Computed values

formula, theory, remark, result
film of Sb(0001) on CeO2(111), r²SCAN+rVV10, this method failed a lab check: a work of adhesion's change between two substrates, interface separation energy 0.330 J m-2; work of adhesion (lesser of the work of separation and twice the metal surface energy) 0.332 J m-2; Young's contact angle 83.9 degrees
cubic GeTe(111) covered by RbYS2(0001), r²SCAN+rVV10, -, work of separation per unit area 0.518 J m-2; shortest interfacial contact distance 3.51 Å; potential step due to the interface dipole -2.73 eV
AgAlTe2(103) covered by monoclinic Ga2O3(100), r²SCAN+rVV10, -, work of separation per unit area 0.607 J m-2; shortest interfacial contact distance 1.78 Å; potential step due to the interface dipole -0.862 eV
P-3m1 CaMg2Bi2(0001) on P-3m1 HfS2(0001), r²SCAN+rVV10, -, work of separation per unit area 0.490 J m-2; shortest interfacial contact distance 2.62 Å; potential step due to the interface dipole -1.21 eV
Ru(0001) covered by Co2MnGa(111), r²SCAN+rVV10, -, work of separation per unit area 4.90 J m-2; shortest interfacial contact distance 2.44 Å; contact potential difference (CPD) -0.868 eV
"NaO(10-10) covered by Cu(111), lattice match 2", r²SCAN+rVV10, this method failed a lab check: work of separation, work of separation per unit area 1.06 J m-2
Pm-3m CuAu3(100) on P41212 TeO2(100), r²SCAN+rVV10, this method failed a lab check: work of separation, work of separation per unit area 0.791 J m-2
SiSe2(110) covered by body-centered cubic W(110), r²SCAN+rVV10, this method failed a lab check: work of separation, work of separation per unit area 1.33 J m-2